| compound | space group | method | theoretical band gap [eV] |
|---|---|---|---|
| Cs2CoI4 | Pnma | r²SCAN+U+rVV10 | 2.66 |